{"compound": "rupture of the silicon–silicon bond in a Si(SiH₃)₂(OH)-SiH₃ cluster representing silicon by two molecules of HF in aqueous medium", "system": "3 further explicit waters, etchant at 1 mol/L, its parts already together, associative path", "method": "ωB97M-V/SMD//B3LYP-D4", "remark": "this method missed its lab check; the change with temperature is unreliable", "Gibbs free energy barrier at 80 °C (largest rise from the reactants or any preceding minimum) [kJ mol⁻¹]": 114.8, "log10(k_Eyring/s⁻¹) per bond at 80 °C with 1 mol/L pre-associated etchant": -4.1}
{"compound": "reaction TaO₂I(g) + e⁻ → TaOI⁺(g) + O(g) + 2e⁻", "method": "ωB97M-V//ωB97X-D3(BJ)", "remark": "not checked against measurements", "thermochemical onset at 0 K [eV]": 14.68}
{"compound": "HI adsorbate on the Al termination of θ-CuAl₂(001) with an existing fluorine adlayer of 10.9 atoms nm⁻²", "system": "1.46 nm² cell", "method": "rev-vdW-DF2", "remark": "the surface itself rearranges; the layer rearranges into a lower form than its reference; the search may have missed a lower arrangement of the layer; may include a further rebuilding of the surface", "ΔWF on adsorption [eV]": 0.26, "highest harmonic wavenumber of the adsorbate [cm^-1]": 2088}
{"compound": "hydrogen substituting for oxygen (H_O) in amorphous InGaZnO₄ generated with a cooling rate of 3 K/ps", "system": "mean over 3 sites with 1 In + 1 Ga + 1 Zn around the site, Fermi level at the conduction band minimum, against ½O2 and ½H2", "method": "HSE06", "remark": "a learned potential made the glass; not checked against measurements", "energy required to form the defect in charge state +1 [eV]": 3.23}